Simulation summary

r2SCAN predicts that a Zn atom (bonded to 4 O; 3.93 Å from the defect) at an O vacancy (charge 0; the missing O was bonded to 1 In and 3 Zn; nearest metals In at 1.5 Å, Zn at 2.0 Å, Zn at 2.1 Å, Zn at 2.2 Å and Ga at 3.9 Å) in InGaZnO4 (amorphous) (remark: such values missed their lab check; a learned potential made the glass) has a zinc-67 quadrupolar coupling C_Q of 14.9 MHz and an asymmetry parameter η of the electric field gradient tensor of 0.75.